Crystal & Symmetry & System & Theory & Remark & Isotropic ⁵⁵Mn hyperfine coupling a [MHz] & Axial ⁵⁵Mn hyperfine coupling b (A∥ = a + 2b) [MHz] \\
\hline
HfZrO$_{4}$ & Pc & Mn$_\text{Hf}$, polar orthorhombic phase, Hf and Zr in alternate (001) planes, charge -2, spin 5/2, about C1 symmetry, nucleus: Mn with 6 O at 2.09 to 2.34 Å, part of the defect and with the most spin & r2SCAN on HSE06 geometries & transition-metal guests' couplings missed their lab check; the orbital term is left out, and may be large & -133 & 0.88 \\